Calculated properties

La4Ge3S12 (space group R3c) by DFT-r2SCAN -> total (electronic + ionic) dielectric constant 22.6
LuV2O6 (space group P-1) by r²SCAN+U and HSE06 -> total (electronic + ionic) dielectric constant 17.5